Computed values

When an isolated sheet of rhombohedral InSbSe$_3$ (No. 160) (2 layers) is calculated with r2SCAN+D4 (remark: doubtful), the electron affinity (EA) is 4.38 eV.
We ran MACE-MPA-0 (machine-learned potential) on a neutral gallium antisite on the antimony site (GaSb) (site 2 of 3) in orthorhombic In$_3$GaPSb$_3$ (No. 25) (32-atom cell, from the pure elements) and found that its energy of formation is 0.65 eV.
We ran DFT-HSE06 on a sheet of Sb4SSe2Te3 (remark: doubtful) and found that its ionization energy is 5.56 eV.
When an isolated sheet of monoclinic zirconium tin sulfide (ZrSnS$_4$) (No. 10) (1 layer) is calculated with optB88-vdW, the cleavage energy E$_{cl}$ is 0.41 J m⁻².
We ran r2SCAN0 on Sn substituting for Bi (next to 6 S) in Bi2Sb2S3Te3 (Cm) (1 in 6) (remark: doubtful) and found that its net μ$_{spin}$ per cell is 0.000 μ_B and its maximum site-projected spin moment is 0.000 μ_B.
When trigonal hafnium tin platinum selenide (Hf$_2$Sn$_2$PtSe$_{10}$) (No. 156) is calculated with rSCAN, the calculated E$_{LUMO}$ − E$_{HOMO}$ is 0.191 eV.
When a (1 1 0)-oriented tetragonal CoPdGeSi surface (No. 99) (7.0 Å film) is calculated with DFT (LDA), the workfunction is 4.89 eV.
We ran DFT (LDA) on Tl2ClBr (R-3m) (remark: doubtful) and found that its average electron effective mass is 0.29 m_0.